Calculated properties

orthorhombic ordered Zn₀.₅Cd₀.₅S₀.₂₅Se₀.₅Te₀.₂₅ (Amm2) | SCAN (remark: doubtful: it includes the strain energy of another functional's geometry) | enthalpy of mixing ΔH_mix from the Amm2 end members Cd₄SSe₂Te and Zn₄SSe₂Te: 17.03 meV per atom